Calculated properties

r²SCAN gives the SnAlFe6 (103) surface [P4/mmm] (remark: perhaps lowered by a distortion) a γ_surf of 1.87 J m⁻².

r²SCAN gives the In9Ni4Y11 (100) surface [Cmmm] a γ_surf of 1.25 J m⁻².

r²SCAN gives the (103) surface of BaAgSeF [P4/nmm] a γ_surf of 0.59 J m⁻².

r²SCAN gives the Cr2Ti2C3 (31-1) surface [C2/m] a γ_surf of 1.87 J m⁻².

r²SCAN gives the Sn3Li4S8 (01-12) surface [R-3m] a γ_surf of 0.42 J m⁻².

r²SCAN+rVV10 predicts that the MgHo2Te4 (111) surface [Fd-3m] has a γ_surf of 0.64 J m⁻².

r²SCAN predicts that the Ni2CeSi2 (103) surface [I4/mmm] has a γ_surf of 1.43 J m⁻².

r²SCAN+rVV10 predicts that the NbTe3 (102) surface [P21/m] (remark: perhaps lowered by a distortion) has a γ_surf of 0.16 J m⁻².

r²SCAN predicts that the MoTaN2 (012) surface [Pmmn] has a γ_surf of 1.51 J m⁻².

r²SCAN gives the Al2Ca5Sb6 (010) surface [Pbam] a γ_surf of 0.67 J m⁻².

r²SCAN gives the TlPd5P (001) surface [P4/mmm] a γ_surf of 1.17 J m⁻².

r²SCAN+rVV10 predicts that the (10-14) surface of Hf2CN [R-3m] has a γ_surf of 2.04 J m⁻².

r²SCAN gives the Cu2Ba4O7 (100) surface [Cmmm] a γ_surf of 0.46 J m⁻².

r²SCAN predicts that the AlNi4Fe3 (116) surface [I4/mmm] has a γ_surf of 2.31 J m⁻².

r²SCAN predicts that the ordered Mg0.75Zn0.25Te (102) surface [I-42m] has a γ_surf of 0.36 J m⁻².

r²SCAN predicts that the GaCu2BS4 (110) surface [I-4] has a γ_surf of 0.48 J m⁻².